Calculated properties

formula  symmetry  theory  result
Cu₇ZnSi₂  #139  r2SCAN  Im ε_inter at ħω = 0.5 eV 36; Im ε_inter at ħω = 0.75 eV 35; Im ε_inter at ħω = 1 eV 57; Im ε_inter at ħω = 1.25 eV 41; Im ε_inter at ħω = 1.5 eV 19; Im ε_inter at ħω = 2 eV 6.9
Y₄ZrZn₅  #123  r2SCAN  mean Bader charge on yttrium atoms 1.48 e; mean Bader charge on zirconium atoms 1.04 e; mean Bader charge on zinc atoms -1.39 e